First-principles data

According to PBEsol on r²SCAN geometries, one impact of a neutral 25 eV Xe atom on amorphous SiO2 covered with Si-CH3 at 4.1 per 100 Å² (incident along the normal, on a line that passes 0.98 Å from H 1.2 Å above the top and 1.54 Å from H 1.4 Å above the top, slab at 0 K, at the moment of the greatest force on the projectile) (remark: not checked against measurements; one trajectory, not a mean; a learned potential made the glass) has a potential energy referenced to the undisturbed surface and a distant projectile of 5.88 eV.

At the PBEsol on r²SCAN geometries level, a neutral vacancy on the ruthenium sublattice in RuAl in Pm-3m (remark: not checked against measurements) shows a formation energy relative to bulk Ru of 1.76 eV.

At the r²SCAN level, an oxygen interstitial defect in MoP in P-6m2 (p(H2O) = p(H2) = 1 bar, assuming no compound formation) (remark: not checked against measurements) shows a log10 of the equilibrium concentration of dissolved O in atoms per host atom at 100 °C of -36.9, a log10 of the equilibrium concentration of dissolved O in atoms per host atom at 400 °C of -21.5 and a log10 of the equilibrium concentration of dissolved O in atoms per host atom at 800 °C of -14.3.

According to r²SCAN+rVV10, the band of the skeletal bend at C bonded to O and Ru (mixed with the symmetric Ru-C stretch of C bonded to O and Ru; skeletal bend at Ru bonded to three Al and six C; the highest in wavenumber of 3 such; 2 modes per cell) at the reacting site after the step Ru(dmbd)(CO)3 → Ru(dmbd)(CO)2* + CO* (dmbd = 2,3-dimethylbutadiene) on clean (111) surface of aluminum (slab model with a cell area of 1.1 nm²) (remark: not checked against measurements; the product may have lower forms) has a surface-normal component of the infrared intensity per cell of 21 km/mol.

According to PBEsol ΔSCF on r²SCAN+rVV10 geometries, a C atom (bonded to 3 H and Si; one of 3 alike) of intact adsorbed SiMe3(OH) on Ir(111), with a quarter layer of O in fcc hollows (2×2) (coverage 0.98 per nm²) (remark: its lab check passed, but had no case like this) has a C 1s core-level binding energy (CLBE, Fermi-level reference, aligned to one measured peak) of 283.72 eV.

According to r²SCAN, Al3Sc in Pm-3m (L1_2 structure, at 2 GPa hydrostatic tension, uniaxial tension along [111], other stresses relaxed, stress and strain measured from the hydrostatically stretched state) has a transverse strain along [1-10] at 15% tensile strain of -1.3 %, a transverse strain along [1-10] at 17.5% tensile strain of -1.4 %, a transverse strain along [1-10] at 20% tensile strain of -1.5 % and a transverse strain along [1-10] at 22.5% tensile strain of -1.6 %.

At the r²SCAN+rVV10 level, a surface Ta atom (bonded to 5 N, and to 2 C of the adsorbate; 0.6 Å below the adsorbate-free surface's top heavy atom) beside intact adsorbed thiophene on bare cubic TaN(100), distorted (coverage 0.65 per nm²) (remark: the thin slab distorts; the surface is metastable, as it has a lower form) shows a length of the shortest tantalum–nitrogen bond of 2.19 angstrom, a maximum Ta–N bond length of 2.32 angstrom, a shortest Ta–C bond length to the adsorbate of 2.71 angstrom and a Ta-C bond length to adsorbate (max) of 2.72 angstrom.

According to rev-vdW-DF2 on r²SCAN+rVV10 geometries, the reaction W-O + H2S → W-SH + H-O of one molecule with one W-O bond in WO3 with an amorphous structure (one scissile bond of 1.94 Å selected for a low-lying transition state, with 5 O around the target W and 2 W around the leaving O, whose other bond is at 105° to it) (remark: barely checked against measurements; a learned potential made the glass; other bonds change too; its cells are open ones, with large voids; probably about 0.2 eV too low, to judge by coupled cluster on molecules; the search is unsure in glasses with a metal; the attacked bond doesn't fully break) has an E_act with respect to the molecule's most favorable state next to the bond of 0.67 eV.

At the r²SCAN+rVV10 level, the band of the antisymmetric Hf-O stretch of OH bonded to three Hf (mixed with the antisymmetric Hf-O stretch of OH bonded to two Hf; one mode per cell) at the reacting site after the step O-H* + HfCl4 → O-HfCl3* + HCl on hydroxylated monoclinic HfO2(001) slab carrying 7.6 bridging OH groups per square nanometer (slab model with a cell area of 1.1 nm²) (remark: not checked against measurements; the product may have lower forms; less sure, as it couples to atoms that were held) shows a surface-normal component of the infrared intensity per cell of 8.7 km/mol.

According to r²SCAN+rVV10, a 6-atom Sb cluster on TiN(111) terminated by a complete O layer at the positions of the next N layer (adsorbed without reacting with the surface) (remark: this method missed its lab check; an idealized termination; the flat form isn't level) has an E_upright/heaped − E_flat of -1.88 eV.

At the r²SCAN+rVV10 level, the reaction Si-O + HF → Si-F + H-O of one molecule with one Si-O bond in CaMgSi2O6 with an amorphous structure (at one 1.6 Å bond chosen for a low-energy saddle point, where the Si under attack has 4 O neighbours and the leaving O has 1 Si and 2 Ca, its other bonds lying at 94° and 134° to this one) (remark: a learned potential made the glass; other bonds change too) shows a ZPE correction to the energy of the reactant complex (relative to the isolated molecule and pristine glass) of 0.04 eV.

According to r²SCAN, an In atom (bonded to 5 O; 3.74 Å from the defect) at interstitial H (charge -1; as a hydroxyl; nearest metals In at 2.5 Å, In at 2.6 Å, In at 2.8 Å, In at 2.9 Å and In at 3.0 Å) in amorphous In2O3 (remark: such values missed their lab check, which had only other elements; a learned potential made the glass; it may ionize in a larger cell; metals trap two of the electrons, and in HSE06 such forms are almost never as stable as charge +1; includes a lasting rearrangement of the glass) has a ¹¹⁵In NMR quadrupolar coupling parameter C_Q of 165 MHz and an electric field gradient asymmetry parameter of 0.73.

According to PBEsol ΔSCF on r²SCAN+rVV10 geometries, a C atom (bonded to H, C and 2 Co, and to Al of the surface) of intact adsorbed dicobalt hexacarbonyl tert-butylacetylene on clean (0001)-oriented α-Al2O3 surface (coverage = 0.73/nm2) (remark: not checked against measurements; a bond of the surface opens) has a core-level C 1s binding-energy shift (relative to C bonded to H, C and 2 Co in gaseous CCTBA) of 0.01 eV.

According to r²SCAN on PBEsol geometries, interstitial Cl at the ⟨100⟩ edge dislocation in Mo in Im-3m (Burgers vector ⟨100⟩, line along ⟨011⟩, glide plane (011), one defect per 8.9 Å of line) (remark: this method missed its lab check in other metals) has an E_b to the dislocation, positive if attractive of 6.59 eV.

According to PBEsol on r²SCAN geometries, substitutional iron on the aluminum site in Ni2Al3 in P-3m1 (most favorable crystallographically distinct site) (remark: not checked against measurements) has a heat of solution of iron (references: bulk Fe and bulk Al) of 1.88 eV.

At the ωB97X-D3(BJ) level, the gas-phase protolysis Ru(CH2CHCH2)2(cod) + N2H4 → Ru(CH2CHCH2)(NH2NH)(cod) + CH3CHCH2 (cod: 1,5-cyclooctadiene) shows a Ru–C interatomic distance for the bond that reacts in the first reactant of 2.17 angstrom, a BO_Mayer(Ru–C) of the reacting bond in reactant 1 of 1.85, a Hirshfeld atomic charge on ruthenium in reactant 1 of 0.40 e, a length of the hydrogen–nitrogen bond that reacts in the second reactant of 1.02 angstrom and a MBO(H–N) for the reacting bond in the second reactant of 0.99.

According to r²SCAN ΔSCF, S on P's site next to interstitial H in zinc-blende GaP in F-43m (charge 0, atom: S with 3 Ga at 2.37 Å, part of the defect) (remark: such values missed their lab check, which had only other elements; one k-point can split like atoms by about 0.3 eV) has a S 2p core-level shift with respect to S_P in the +1 charge state of -0.79 eV, an initial-state S 2p binding-energy shift with respect to the S_P defect with charge +1 of -0.88 eV and a final-state contribution to the S 2p core-level shift relative to S on the P site in charge state +1 of 0.09 eV.

According to RPBE//rev-vdW-DF2, the reaction Ti(CH3)Cl3* → Ti(CH3)Cl2* + Cl* on Al-terminated γ-TiAl(110) precovered with 8.8 Cl per nm² (periodic surface cell of 1.37 square nanometres) (remark: the surface itself rearranges; the layer rearranges into a lower form than its reference; an adsorbed state may be short-lived; counts from the reactant's rearranged layer; the top may be too high, as its layer is in a higher form than the reactant's; the search may have missed a lower arrangement of the layer; may include a further rebuilding of the surface; the layer is metastable; only an estimate, as no saddle converged; the reactant is unbound in this method, so this means little) has a forward barrier E_a,fwd, referenced to the adsorbed reactant of 4.50 eV.

At the HSE06 ΔSCF on r²SCAN geometries level, an In atom (with a share of the trapped electrons; neighbours O at 2.11, 2.16, 2.36, 2.38 and 2.50 Å; nearest metal In at 2.90 Å; 2.1 Å from the defect) at an O vacancy (charge 0; the missing O was bonded to 3 In; nearest metals In at 1.7 Å, In at 2.1 Å, In at 2.5 Å, In at 3.1 Å and In at 3.1 Å) in amorphous 4:1:1 indium-gallium-zinc oxide (remark: not checked against measurements; a learned potential made the glass; it may ionize in a larger cell) shows an In 3d XPS binding energy shift vs. the mean over In atoms in the defect-free film of -0.32 eV.

At the r²SCAN on HSE06 geometries level, Ti on Hf's site next to a vacancy of Hf in HfSiO4 in I41/amd (charge -1, spin 1/2, about C1 symmetry, nucleus: Si with 4 O at 1.58 to 1.66 Å, 3.21 Å from the atom with the most spin) (remark: this charge is never the stable one; the isotropic part lacks core polarization) shows an isotropic ²⁹Si hyperfine parameter A_iso of 2.87 MHz and a ²⁹Si anisotropic hyperfine parameter b (with A∥ = a + 2b) of -0.33 MHz.

According to PBE0-D3(BJ) on r²SCAN+rVV10 geometries, the reaction Ge-Se + HBr → Ge-Br + H-Se of one molecule with one Ge-Se bond in GeSe2 with an amorphous structure (attack on Ge bonded to 2 Se, cleaving one 2.44 Å bond to Se that bridges 2 Ge at 94°, site chosen for low product energy) (remark: not checked against measurements; a learned potential made the glass) has a pre-reactive complex energy relative to the separated reactants (free molecule and empty glass) of -0.25 eV.

According to r²SCAN+rVV10//rev-vdW-DF2, H2(ads) → 2 H(ads) on Rh(111) covered with 7.9 NH nm⁻² (periodic surface cell of 1.01 square nanometres) (remark: the same calculation in rev-vdW-DF2 missed its lab check on clean surfaces' barriers; the layer rearranges into a higher form than its reference, and a lower one may exist; the slab's lower magnetic state isn't used; it binds differently on the clean surface) has a ΔE_TS relative to the clean surface (gas-phase reference for both) of 0.68 eV.

According to r²SCAN+rVV10, tetragonal (P42/nmc) Hf0.5Zr0.5O2 with La on 12.5% of the cation sites and F on 6.25% of the anion sites (stress-free, one quasi-random Hf14Zr14La4O60F4 cell) (remark: the tetragonal cell is distorted, and is tetragonal only on average) has an average transverse effective charge Z*_T of La of 4.21 e, an average transverse effective charge Z*_T of Hf of 5.21 e, an average transverse effective charge Z*_T of Zr of 5.30 e, an average transverse effective charge Z*_T of O of -2.63 e and an average transverse effective charge Z*_T of F of -1.56 e.

At the GGA-PBEsol level, perovskite SrZrO3 with 1 Zn for Zr and 2 La for Sr in 8 formula units (lowest arrangement found, stress-free, space group P1, pseudocubic axes a ≤ b ≤ c, single domain at 0 K and fixed strain) (remark: the same calculation in r2SCAN+rVV10 missed its lab check; the cell is polar, so this may be a frozen ferroelectric's response) shows a lowest principal static dielectric constant of 33.0, a principal static dielectric constant ε_2 (ε_1 ≤ ε_2 ≤ ε_3) of 33.9 and a largest principal zero-frequency dielectric constant of 37.4.

At the r²SCAN ΔSCF on r²SCAN+rVV10 geometries level, a Cl atom (in Cl3Zr; bonded to Zr; one of 3 alike) of reacted ZrCl4 (split into Cl3Zr (on O) and Cl (with no bond to the surface)) on OH-terminated Si(111) (one OH per surface Si atom) (coverage = 0.87/nm2) (remark: not checked against measurements; an idealized termination; other products may be lower) shows a Cl 2p3/2 XPS chemical shift referenced to the Cl atom bonded to Zr in the free ZrCl4 molecule of -2.86 eV, a ΔBE_initial(Cl 2p3/2) vs. Cl bonded to Zr in ZrCl4(g) of -1.57 eV and a screening contribution to the Cl 2p3/2 binding energy shift with respect to Cl bound to Zr in gaseous ZrCl4 of -1.29 eV.

According to HSE, substitutional tellurium on the arsenic site in cubic GaAs (minimum-energy configuration at every charge state) has a charge-state +1 relaxation volume, Fermi level pinned to the valence band edge of 13.7 Å^3, a charge-state +1 relaxation volume, Fermi level pinned to the conduction band edge of 32.5 Å^3, a change in formation energy per unit tensile biaxial strain in the (001) plane for charge state +1 with the Fermi level at the valence band maximum of -71 meV/% and a strain sensitivity of the charged-state formation energy at the VBM, q = +1, uniaxial tensile stress along [110], signed per unit tensile strain of -35 meV/%.

At the GGA-PBEsol level, the band of the Si-H stretch of SiH2 bonded to C and Si (2 modes per cell) at the reacting site after the step SiH3CH3(g) → SiH2CH3* + H* (at the two atoms of one dimer (bare Si and bare Si)) on clean Si0.5Ge0.5(001)-2×1 (2.5 nm² cell) (remark: not checked against measurements; the product may have lower forms) shows a surface-normal component of the infrared intensity per cell of 14 km/mol.

According to DD-RSH-CAM, substitutional carbon on the nitrogen site in GaAl7N8 in Cm (ordered alloy structure, 2a position with a local environment of 3 Al and 1 Ga, site–neighbour distances averaging 1.91 Å) (remark: this method missed its lab check) has a transition level ε(+3/+1) measured from the VBM of 0.84 eV and a transition level ε(+3/+1) measured down from the CBM of 5.15 eV.

According to r²SCAN, a Ga atom (bonded to 4 O; 3.01 Å from the defect) at an O vacancy holding one H (charge +1; as H on metal; the missing O was bonded to 2 Ga and 1 Zn; nearest metals Ga at 1.6 Å, Zn at 2.6 Å, Ga at 2.7 Å, Ga at 2.9 Å and Ga at 3.1 Å) in amorphous 1:2:1 indium-gallium-zinc oxide (remark: such values missed their lab check; a learned potential made the glass) has a C_Q(⁷¹Ga) of 11.2 MHz and an electric field gradient asymmetry parameter of 0.50.

According to r²SCAN, interstitial O near the interface of orthorhombic Hf0.5Zr0.5O2(100) on amorphous SiO2 (0.4 Å into the orthorhombic Hf0.5Zr0.5O2 from interface 1, bonded to 1 Hf + 2 O at charge +2, bonded to 1 Hf + 1 Si + 1 Zr at charge -2) (remark: one site in one model; a metastable level in HSE06; the defect moves or rebonds away from this site; the same calculation in HSE06 missed its lab check) has a trap energy above the o-Hf0.5Zr0.5O2 valence band maximum, +2/0 transition of 0.50 eV, a trap energy above the o-Hf0.5Zr0.5O2 valence band maximum, 0/-1 transition of 1.66 eV and a trap energy above the o-Hf0.5Zr0.5O2 valence band maximum, -1/-2 transition of 0.84 eV.

According to r²SCAN, S on C's site at the C core of the 30° Shockley partial in SiC in F-43m (Burgers vector 1/6⟨112⟩, line along ⟨110⟩, glide plane (111), core structure: glide set, with its core atoms paired along the line, one defect per 12.3 Å of line) (remark: this method missed its lab check in Si) has an E_b to the dislocation (E_b > 0 attractive), E_F − E_VBM = 0.49 eV of 1.00 eV and an E_b to the dislocation (E_b > 0 attractive), E_F − E_VBM = 1.72 eV of 3.00 eV.

At the r²SCAN level, an O atom (bonded to 4 Zn; 3.10 Å from the defect) at two interstitial H from a split H2 (charge 0; as one H on metal and a hydroxyl; the metals nearest to either H are Zn at 1.6 Å, Zn at 1.7 Å, Zn at 2.5 Å, Zn at 2.5 Å and In at 2.7 Å) in a-In-Zn-O (cation ratio In:Zn = 1:3) (remark: such values missed their lab check; a learned potential made the glass; includes a lasting rearrangement of the glass) shows a C_Q (e²qQ/h) of ¹⁷O of 1.76 MHz and an electric field gradient asymmetry parameter of 0.22.